clean Ru(0001) compared with amorphous HfO2 with an OH density of 6.7 nm⁻², initial uptake of tricarbonyl(trimethylenemethane)ruthenium after the inhibitor acetylacetone (enol) (100 Pa; a layer with a one-molecule gap in each cell wherever it stays), 10 Pa precursor partial pressure by transition-state theory on rev-vdW-DF2//r2SCAN+rVV10 (no better than guessing on published processes) (remark: this method missed its lab check on sticking probabilities; first steps on ideal surfaces, not a film's selectivity; one patch of a glass that a learned potential made; the limits are for a further step that takes 1 s or no time; this approach missed its lab check on selectivity; uptake on HfO2 may be too high; uptake on Ru(0001) is rough) => lower bound on the orders of magnitude by which uptake is faster on Ru(0001) than on HfO2 at 150 °C 24.2, lower bound on the orders of magnitude by which uptake is faster on Ru(0001) than on HfO2 at 250 °C 19.7, upper limit of log10 of the uptake rate on Ru(0001) over that on HfO2 at 150 °C 26.7, upper limit of log10 of the uptake rate on Ru(0001) over that on HfO2 at 250 °C 21.5